First-principles data

amorphous InGaZnO4, In atom (bonded to 6 O; 2.80 Å from the defect) at interstitial H (charge -1; as a hydroxyl; nearest metals Zn at 2.4 Å, Ga at 2.7 Å, In at 2.8 Å, In at 2.9 Å and Zn at 3.3 Å); r2SCAN (remark: not checked against measurements; a learned potential made the glass; metals trap two of the electrons, and in HSE06 such forms are almost never as stable as charge +1; includes a lasting rearrangement of the glass; without the cell's charged background, about 0.2 eV higher per unit of positive charge; with the core hole its sign may differ); initial-state ΔBE(In 1s) vs. the In mean in the defect-free film 0.30 eV; initial-state In 1s core-level binding energy shift relative to the same atom in the defect-free structure 0.00 eV